Simulation summary

1. C4H14F5InN2 [Ibam], holes: HSE06+SOC (remark: The holes are so heavy that they may hop rather than move in bands, which the calculation assumes) Seebeck coefficient at 600 K (doping 1e+18 per cm³) 814 μV/K, Seebeck coefficient at 600 K (doping 1e+19 per cm³) 615 μV/K, Seebeck coefficient at 600 K (doping 1e+20 per cm³) 417 μV/K, Seebeck coefficient at 600 K (doping 1e+21 per cm³) 217 μV/K
2. P-3m1 CaMg2Bi2(0001) on Fm-3m K2Se(111): r2SCAN+rVV10 with HSE06 band edges (remark: this method missed its lab check) conduction offset (film less substrate) -0.11 eV
3. AlMn₂Pd₉ [No. 123]: r2SCAN+SOC magnetic anisotropy constant -0.12 MJ/m³, magnetic anisotropy energy -0.065 meV per magnetic atom
4. Al₂CoZr₆ [No. 189]: r2SCAN meta-GGA Curie temperature 18 K, magnon bandwidth 55 meV
5. orthorhombic BaTiO₃(100)/hexagonal CuAlO₂(10-10) heterointerface: r2SCAN+rVV10 with HSE06 band edges valence offset (film less substrate) -1.69 eV, conduction offset (film less substrate) -1.67 eV
6. Co₃TaTi₂ [No. 123]: r2SCAN+SOC orbital moments (spins along c, Ta) -0.061 μB, orbital moments (spins along a, Ti) -0.016 μB, orbital moments (spins along a, Ta) -0.070 μB
7. AsP₅ [No. 8], O substitutional on P, 2a (0.26, 0, 0.14): DD-RSH-CAM (remark: further charges may be stable) transition level above valence band (0/-1) 0.10 eV, transition level below conduction band (0/-1) 0.62 eV
8. HoRbSnTe₃ [No. 11]: r2SCAN+rVV10 shifted to the HSE06 gap (remark: 4f levels left out) direct absorption at 589 nm 19 per μm